{"formula": "Pd3BiTe", "sg": "P2/m", "xc": "r2SCAN", "principal component of the electric field gradient at the bismuth site [×10²¹ V/m²]": -29.0, "asymmetry parameter of the electric field gradient at Bi": 0.48, "magnitude of the Bi quadrupole coupling constant [MHz]": 296, "max. NQR freq. (Bi) [MHz]": 48.4, "principal component of the electric field gradient at the tellurium site [×10²¹ V/m²]": 16.1, "asymmetry parameter of the electric field gradient at Te": 0.74}